[r2SCAN+DMFT at 600 K with a fixed double counting, paramagnetic] FeB-type manganese monoboride, double counting: fixed, kelvin: 600: DMFT bandgap Eg in the PM phase = 0.0 eV; vs experimental value: MnB (Pnma): band gap 0 eV (a metal, no gap)